First-principles data

B3LYP-D4/C-PCM with 12 explicit outer waters gives aqueous-phase [Au(NH₃)₃(OH)]2+ (four-coordinate square planar, total spin 0) a mean bond length from Au to ammonia of 2.051 Å, a mean bond length from Au to hydroxide of 1.987 Å, a number of hydrogen bonds donated to the outer waters of 7 and a number of hydrogen bonds accepted from the outer waters of 1.